DFT results

| crystal | symmetry | case | theory | result |
|---|---|---|---|---|
| ZnSiF6 | R-3 | temperature: 300 | Boltzmann equation in r²SCAN | mean phonon thermal conductivity at 300 K calculated with the r2SCAN functional 5.1 W/m·K; lowest directional κL at 300 K (r2SCAN, phonon BTE) 4.55 W/m·K; κL anisotropy (max/min) at 300 K from the r²SCAN phonon BTE 1.35; average phonon broadening relative to mode frequency at 300 K from the BTE with the r2SCAN functional 2.67 %; off-diagonal fraction κOD/κL at 300 K (BTE, r2SCAN) 5.24 % |
| ZnGeTeO₆ | #149 | - | r²SCAN | theoretical direct band gap 2.60 eV |
| BaSr₄Ca | #164 | - | r²SCAN | formation energy 0.02 eV/atom |
| Cu₂S | #178 | - | HSE06 | net magnetic moment μ 0.00 μB/atom |